Computed values

Li3N7OTc4 (P63mc, no. 186)
functional: r2SCANh
net magnetic moment μ: 0.00 μB/atom